First-principles data

When Pd₆Au₂Bi in C2/m, #12 is calculated with r2SCAN meta-GGA, the average Bader volume of Pd is 15.8 Å3, the average Bader volume of Au is 18.1 Å3 and the average Bader volume of Bi is 18.4 Å3.

When SrZn₃ in Cmcm, #63 is calculated with r2SCAN meta-GGA, the principal EFG component V_zz at the Sr site is 5.77 ×10²¹ V/m², the asymmetry parameter of the electric field gradient at Sr is 0.28, the magnitude of the Sr quadrupole coupling constant is 42.5 MHz and the position of the highest-frequency peak in the strontium NQR spectrum is 7.04 MHz.